Computed values

formula; space group; case; expt.; method; remark; result
ScGaN2; P3m1; -; -; GGA-PBE; -; volume 13 A^3/atom
Cs6Cl5Br; Cmmm, No. 65; -; -; GGA-PBE; -; average ε_∞ 2.962
(10-10) hexagonal-diamond germanium surface; P6_3/mmc, No. 194; H-terminated 10.4 Å slab; -; r2SCAN+rVV10; -; EA 3.5 eV
HgTe; F-43m; -; formation enthalpy -32.2 kJ/mol, or -0.167 eV/atom (cubic, 298 K); GGA-PBE; doubtful: it includes the strain energy of another functional's geometry; heat of formation -0.1 eV/atom
columbium carbide; -; slab cut parallel to the (001) plane, ca. 11 Å thick; -; GGA-PBE; -; "cell parameter a 3.171 Å; nearest-neighbor distance averaged over all atoms 2.186 Å; thickness between the outermost atoms 9.066 Å"
MoSiC2; P6_3mc, No. 186; nitrogen atom occupying a carbon lattice site (next to 1 Mo and 3 Si), with 6.25% nitrogen; -; r²SCAN; -; density of states N(E) averaged over approximately E_F ± 0.4 eV 0.464 states/eV per atom
(100) PtPdGe2 surface; Pmn2_1, No. 31; 7.3 Å thick layer; -; GGA-PBE; -; density of states N(E) averaged over approximately E_F ± 0.4 eV 0.451 states/eV per atom
CuInSe2; P-4m2; Sn substituting for In, 1 in 8; -; WC; doubtful: it includes the strain energy of another functional's geometry; energy of substitution 0.9 eV
zinc(II) chloride; R-3m, No. 166; nanosheet, 4L; -; RPBE+D3+U; -; ionisation energy 7.9 eV
corundum-type V2O3; R-3c; -; -; AM05; doubtful; "density of states N(E) averaged over approximately E_F ± 0.2 eV 0.343 states/eV per atom; spin polarisation of the electronic states near the Fermi level 29.44 %"
Hf3ZrN4; R-3m; -; -; GGA-PBE; -; calculated energy gap 0.0 eV
LaBC; I4mm, No. 107; lutetium atom occupying a lanthanum lattice site, 1 out of 8; -; r²SCAN; -; density of states N(E) averaged over approximately E_F ± 0.4 eV 0.192 states/eV per atom
Si4CGe3; P1, No. 1; boron atom occupying a carbon lattice site, 1 out of 4; -; r²SCAN; -; density of states N(E) averaged over approximately E_F ± 0.4 eV 0.093 states/eV per atom
(100) MgCoO2 surface; Pmn2_1, No. 31; 8.2 Å thick layer; -; GGA-PBE; not the ground state; net magnetic moment μ 0.8 μB per atom
ordered GaSe0.75S0.25; P3m1, No. 156; germanium atom occupying a gallium lattice site (site 1 of 4), 1 out of 16; -; PET-OMat-S+D3(BJ) (machine-learned potential); -; energy of substitution 1.3 eV
Sc4SSe3Te2; -; nanosheet; -; HSE; -; ionisation energy 5.9 eV
(010) TaPtAl2 surface; Pmc2_1, No. 26; 17.0 Å thick layer; -; GGA-PBEsol; -; E_surf 2.5 J/m²
(100) Sr4MgZnN4 surface; Cmmm, No. 65; 8.1 Å thick layer; -; r²SCAN; -; ionisation energy 3.2 eV
Sb2SeTe2; R3m; sheet, 1 layer; -; PBE+D3(BJ); -; cleavage energy E_cl 0.5 J/m²
Hf5S6Se4; P3m1; Zr substituting for Hf (site 4 of 5), 1 in 15; -; PBE+D3(BJ); -; "cell parameter a 3.652 Å; c lattice constant 29.46 Å; ⟨d⟩ from the doped site to its 6 NNs 2.564 Å; lattice volume change on a per-atom basis -0.007 %"
(110) thortveitite-type magnesium diarsenate surface; -; 5.2 Å thick layer; -; PBE+D3; -; calculated energy gap 3.1 eV
epsilon-dititanium nitride; P4_2/mnm, No. 136; neutral hydrogen interstitial defect, 24-atom simulation cell; -; GGA-PBE; -; greatest distance moved by any host atom 0.023 Å
(100) B31 nickel monosilicide surface; -; 5.1 Å thick layer; -; GGA-PBEsol; doubtful; density of states N(E) averaged over approximately E_F ± 0.2 eV 0.731 states/eV per atom
CoNiBr4; C2/m, No. 12; nanosheet, number of layers: 1; -; rev-vdW-DF2; -; heat of formation -0.5 eV/atom
GaAlN2; R-3m; (11-20) surface, 5.8 Å film; -; GGA-PBEsol; -; work function Φ 4.7 eV
ordered Ge0.5Si0.5O2; C222_1, No. 20; neutral oxygen vacancy (site 2 of 2), vs. pure elements, 24 atoms/cell; -; GGA-PBEsol; -; formation energy E_f 4.0 eV
hP12-WB2; P63/mmc; neutral B vacancy (site 2 of 3), 48-atom cell, B-rich; -; revTPSS; doubtful: it includes the strain energy of another functional's geometry; formation energy E_f -0.2 eV
(11-20) HgZnSeTe surface; P3m1, No. 156; 8.6 Å thick layer; -; PET-MAD-S 1.6 (machine-learned potential); -; E_surf 0.2 J/m²
(100) θ-aluminum(III) oxide surface; -; 17.4 Å thick layer; -; GGA-PBE; -; ionisation energy 6.8 eV
Cs5KCl6; C2/m; -; -; DFT-LDA; -; "average ε_∞ 3.104; polarization-averaged long-wavelength refractive index 1.762"
ordered GaP0.5Sb0.5; P-4m2, No. 115; neutral antimony vacancy, 32-atom simulation cell; -; GGA-PBE; -; "average outward breathing displacement of the defect's nearest neighbours -0.460 Å; greatest distance moved by any host atom 0.673 Å"
(0001) scandium sesquioxide surface; R-3c, No. 167; 9.4 Å thick layer; bulk Sc2O3 (cubic, Ia-3): band gap 6.0 eV; GGA-PBE; -; calculated energy gap 4.2 eV